Calculated properties

## clean (-111)-oriented monoclinic HfO2 surface, C atom (bonded to O, and to Hf of the surface) of intact adsorbed CO, adsorbate coverage of 0.76 per nm²
r²SCAN+rVV10 results
C-O bond distance: 1.12 angstrom
adsorbate–surface C–Hf bond length: 2.50 angstrom
height above the topmost non-hydrogen atom of the adsorbate-free surface: 1.3 angstrom